DFT results

Calculations on Mg2CoO4 (space group Imma) with r²SCAN+U yield a total magnetic moment per atom of 0.00 μB/atom.

With r2SCAN meta-GGA, we obtain for Y2MoN3 (space group Pnma) a total magnetic moment per atom of 0.00 μB/atom.

Calculations on InO (space group I4/mmm, no. 139) with r²SCAN+U yield a total magnetic moment per atom of 0.00 μB/atom.

With r2SCAN meta-GGA, we obtain for TaN2 (space group P-1) a total magnetic moment per atom of 0.00 μB/atom.

Calculations on Bi2TaO5 (space group P21/c) with r²SCAN+rVV10 yield a total magnetic moment per atom of 0.00 μB/atom.

With r²SCAN+U, we obtain for CuNiHfO4 (space group Pc, no. 7) a total magnetic moment per atom of 0.03 μB/atom.

Calculations on NiCuSi2 (space group I-4m2, no. 119) with r2SCAN meta-GGA yield a total magnetic moment per atom of 0.00 μB/atom.

Calculations on NaMgCd6 (space group P-6m2) with r2SCAN meta-GGA yield a total magnetic moment per atom of 0.00 μB/atom.

With r2SCAN meta-GGA, we obtain for LiScRhSb (space group F-43m, no. 216) a total magnetic moment per atom of 0.00 μB/atom.

Calculations on LaCuAl3 (space group I4mm) with r2SCAN meta-GGA yield a total magnetic moment per atom of 0.00 μB/atom.

Calculations on PdS2O7 (space group P21/c, no. 14) with vdW-DF-cx yield a total magnetic moment per atom of 0.00 μB/atom.

With r²SCAN+rVV10, we obtain for Ga(CO3)F (space group P21) a total magnetic moment per atom of 0.00 μB/atom.

With r2SCAN meta-GGA, we obtain for Th3Mo2Os5 (space group R-3m, no. 166) (remark: the magnetic order is undecided) a total magnetic moment per atom of 0.05 μB/atom.

When Fe3Ge (P63/mmc) is measured, the saturation moment per atom is 1.65 μB (Ni3Sn type (D019), extrapolated to 0 K). Calculations on D019 Fe3Ge with r2SCAN meta-GGA yield a total magnetic moment per atom of 1.91 μB/atom.

Calculations on NiSiN2 (space group P42/mmc, no. 131) with r2SCAN meta-GGA yield a total magnetic moment per atom of 0.00 μB/atom.

With DFT (PBEsol), we obtain for Bi3RhZrIr3O14 (space group R-3m, no. 166) a total magnetic moment per atom of 0.00 μB/atom.

Calculations on SrW2O6 (space group Pnma, no. 62) with r2SCAN meta-GGA yield a total magnetic moment per atom of 0.00 μB/atom.

Calculations on MgRu2Te5 (space group Pmn21, no. 31) with r²SCAN+rVV10 yield a total magnetic moment per atom of 0.00 μB/atom.

Calculations on Zn3MoO5 (space group P3, no. 143) with r2SCAN meta-GGA yield a total magnetic moment per atom of 0.00 μB/atom.

Calculations on Sn2O3 (space group P21/c, no. 14) with r²SCAN+rVV10 yield a total magnetic moment per atom of 0.00 μB/atom.

Calculations on Cs2LiMgInSn3 (space group C2/m) with r2SCAN meta-GGA yield a total magnetic moment per atom of 0.00 μB/atom.

Calculations on Mn3GaN (space group Pm-3m, no. 221) with r2SCAN meta-GGA yield a total magnetic moment per atom of 0.69 μB/atom.

Calculations on Ca3Ni5 (space group P63/mmc, no. 194) with r2SCAN meta-GGA yield a total magnetic moment per atom of 0.12 μB/atom.

Calculations on ScNi4P2 (space group R-3m) with r2SCAN meta-GGA yield a total magnetic moment per atom of 0.00 μB/atom.